crystal	case	theory	remark	¹⁷O quadrupole coupling constant (C_Q) [MHz]
amorphous InGaZnO4	O atom (bonded to 1 In, 1 Ga and 2 Zn; 3.76 Å from the defect) at an O vacancy holding two H (charge +2; as one H on metal and a hydroxyl; the missing O was bonded to 2 In, 1 Ga and 1 Zn; nearest metals In at 2.0 Å, Zn at 2.1 Å, Ga at 2.3 Å, In at 2.8 Å and Zn at 3.2 Å)	LAK on r2SCAN geometries	such values missed their lab check; a learned potential made the glass	-2.69